Calculated properties

An O atom (bonded to 2 In, 1 Ga and 1 Zn; 2.50 Å from the defect) at an O vacancy holding two H (charge +2; as one H on metal and a hydroxyl; the missing O was bonded to 2 In, 1 Ga and 1 Zn; nearest metals Ga at 2.0 Å, In at 2.2 Å, Zn at 2.5 Å, In at 2.5 Å and Zn at 3.2 Å) in amorphous InGaZnO4 (a-InGaZnO4) was studied in LAK on r²SCAN geometries (remark: such values missed their lab check; a learned potential made the glass), where its electric quadrupole coupling constant C_Q of the O-17 nucleus equals -2.16 MHz.